First-principles data

r²SCAN predicts that substitutional vanadium on the Cd site in hawleyite (cadmium(II) sulfide) has a nearest-neighbor V-S distance (charge state +2) of 2.25 angstrom, a V displacement from the ideal lattice site, charge state +2 of 0.02 angstrom, a nearest-neighbor V-S distance (charge state 0) of 2.42 angstrom and a V displacement from the ideal lattice site, charge state 0 of 0.10 angstrom.